First-principles data

## zirconium tin oxide (ZrSnO4) [Cmmm], element: O
r2SCAN results
average screening contribution to the O 1s shift: 1.61 eV

## (011) PdGeSb surface [P21/c]
RPBE results
surface energy: 0.61 J/m^2